Simulation summary

Compound  Symmetry  System  Functional  Result  measured
Ir3Ni intermetallic  Pmmm, no. 47  -  r²SCAN  lattice parameter a 2.696 Å; unit-cell edge length b 3.736 Å; lattice parameter c 5.310 Å; density ρ 19.72 g/cc; mean distance to the closest neighbouring atom 2.616 Å; shortest nearest-neighbor distance 2.583 Å  -
cubic perovskite strontium ferrate(IV)  -  -  r²SCAN  lattice parameter a 3.827 Å  a = 3.869 Å (perovskite type)
Ti3Rh2In3 intermetallic  P-62m, no. 189  -  r²SCAN  lattice parameter a 7.278 Å; lattice parameter c 3.069 Å  -
titanium silver carbide Ti4AgC3  P63/mmc, no. 194  Cu replacing Ag, 25% Cu  r²SCAN  lattice parameter a 3.070 Å; lattice parameter c 23.59 Å; average of the 12 shortest interatomic distances from the doping site 2.883 Å; lattice volume change on a per-atom basis -1.349 %  -
chalcopyrite-type CuPN2  -  Pt replacing P, 25% Pt  r²SCAN  lattice parameter a 4.457 Å; lattice parameter c 8.222 Å; average of the 4 shortest interatomic distances from the doping site 2.049 Å; lattice volume change on a per-atom basis 6.536 %  -
Ta4V3 intermetallic  C2/m, no. 12  -  GGA-PBEsol  lattice parameter a 7.736 Å; unit-cell edge length b 4.467 Å; lattice parameter c 6.850 Å; density ρ 13.27 g/cc; mean distance to the closest neighbouring atom 2.665 Å; average distance from V to its 8 nearest neighbors 2.712 Å  -
Sn2Ge7C3  Cm, no. 8  Si replacing C (site 2 of 3), 1 in 9  r²SCAN  lattice parameter a 16.52 Å; unit-cell edge length b 3.781 Å; lattice parameter c 7.518 Å; average of the 4 shortest interatomic distances from the doping site 2.410 Å; lattice volume change on a per-atom basis 3.244 %  -
ε-molybdenum trioxide  -  Gd replacing Mo, 1 in 8  rVV10  lattice parameter a 3.988 Å; unit-cell edge length b 3.734 Å; lattice parameter c 7.371 Å; average of the 4 shortest interatomic distances from the doping site 2.262 Å; lattice volume change on a per-atom basis 1.510 %  -
alpha-molybdenum diboride  -  Pd replacing Mo, 6.25% Pd  r²SCAN  lattice parameter a 3.018 Å; lattice parameter c 3.343 Å; average of the 12 shortest interatomic distances from the doping site 2.430 Å; lattice volume change on a per-atom basis 0.660 %  -
In2Al2NP3  P3m1, no. 156  -  r²SCAN  lattice parameter a 3.857 Å; lattice parameter c 12.71 Å  -
ScTa2Ga4 intermetallic  -  (101)-cut slab, about 13 Å thick (on the ordered crystal's own axes)  GGA-PBEsol  lattice parameter a 6.592 Å; unit-cell edge length b 8.572 Å; mean distance to the closest neighbouring atom 2.685 Å; thickness between the outermost atoms 10.96 Å  -
LiZr3  I4/mmm  -  r²SCAN  lattice parameter a 4.367 Å; lattice parameter c 8.932 Å  -